Task: estimate the r²SCAN-D4//ωB97X-D3(BJ) result for the gas-phase DI process e⁻ + InOI → InO⁺ (weakly associated fragments) + I + 2e⁻ (remark: not checked against measurements).
Answer: thermochemical reaction threshold ΔE(0 K) 11.44 eV